Simulation summary

ordered AgSe0.75S0.25 (space group Pm) | PET-OMat-S (machine-learned potential) | energy of formation: -0.02 eV per atom
wurtzite BeSe | RPA@r²SCAN | energy of formation: -1.03 eV per atom
Mn2GaB6 (space group R-3m) | WC | energy of formation: 0.06 eV per atom
TiNb2Al2 (space group P4/mbm) | DFT-HSE06 | energy of formation: -0.36 eV per atom
Zr2MoAu (space group P4/mmm) | r²SCAN+SOC | energy of formation: -0.39 eV per atom
Pb5CdSe6 (space group C2/m) | DFT-HSE06 | energy of formation: -0.60 eV per atom
Au3Ni (space group P63/mmc) | r²SCAN+rVV10 | energy of formation: 0.11 eV per atom
Ba4Hf3ZrO12 (space group P4/mmm) | DFT-r2SCAN | energy of formation: -3.64 eV per atom
Pt2B (space group P4/mmm) | DFT-PBEsol | energy of formation: -0.11 eV per atom
Sc4Te3SeS3 (space group C2) | DFT-r2SCAN | energy of formation: -1.70 eV per atom
Na3In3SeS5 (space group P31m) | DFT-PBEsol | energy of formation: -0.88 eV per atom
AgMnSe2 (space group I-42d) | MACE-MPA-0 (machine-learned potential) (remark: not the ground state) | energy of formation: -0.28 eV per atom
rock salt HfC | PBEsol+SOC | energy of formation: -1.02 eV per atom [observed: formation enthalpy = -230.3 kJ/mol, or -1.193 eV/atom (B1, 298 K)]
CuGeF6 (space group P-1) | DFT-r2SCAN | energy of formation: -2.34 eV per atom
TiZrPtS6 (space group P3m1) | r²SCAN+D3(BJ) | energy of formation: -1.31 eV per atom
Ta3NbAsP3 (space group Cm) | MS1 (remark: doubtful: it includes the strain energy of another functional's geometry) | energy of formation: -0.82 eV per atom
Zr2TaSe4Te2 (space group P3m1) | DFT (LDA) (remark: doubtful: it includes the strain energy of another functional's geometry) | energy of formation: -1.00 eV per atom
SbAuNiSn (space group P3m1) | MACE-MPA-0 (machine-learned potential) | energy of formation: -0.21 eV per atom
Ni6Ga4AlIn (space group I4/mmm) | optB86b-vdW | energy of formation: -0.37 eV per atom
NaAlTe2 (space group I4/mcm) | DFT-r2SCAN | energy of formation: -0.83 eV per atom
In5GaAs2Sb4 (space group P3m1) | DFT-PBEsol | energy of formation: -0.08 eV per atom
LiZnPO4 (space group I-4) | DFT-r2SCAN | energy of formation: -2.37 eV per atom
BaSr2S3 (space group Immm) | PET-OMat-S (machine-learned potential) | energy of formation: -1.94 eV per atom
TaWS2Se2 (space group P3m1) | HSE06+D3(BJ) | energy of formation: -0.94 eV per atom